formula; symmetry; functional; calculated minimum direct band gap [eV]
RbYS2; R3m, rhombohedral; r2SCAN meta-GGA; 3.515